Calculated properties

Crystal & Space group & Case & Method & Remark & Magnetic moment [μB/atom] \\
\hline
CoS$_2$Ti & No. 162 & - & r2SCAN & - & 0.8 \\
Al$_2$NiPt & No. 123 & on the lattice of RuPtAl2 & optPBE-vdW & - & 0.0 \\
IrO$_8$Pt$_2$Ru & No. 71 & - & LDA+SOC & - & 0.0 \\
L11 CuNi & No. 166 & - & PBEsol+SOC & doubtful & 0.0 \\